Computed values

aqueous cleavage of the In-O bond of In(OH)2(H2O)-OSn(OH)3 (a cluster model of an oxide of In, Ga, Zn or Sn, such as IGZO or ITO) by water, neat H₂O, hydrolytic route, 3 added explicit H₂O / PBE0-D3(BJ)/SMD//B3LYP-D4 (remark: this method missed its lab check; the change with temperature is unreliable; the metal has fewer neighbors than in many solids, so may react far more easily than its film; the metal may hold too few waters; ωB97M-V's barriers on metals are below measured ones; forms with a further bridge, which can be much lower, were left out) / log10 of the reaction rate per bond in 1/s from the Eyring equation for pure water at 80 °C 8.2 / log10 of the reaction rate per bond in 1/s from the Eyring equation for pure water at 160 °C 8.7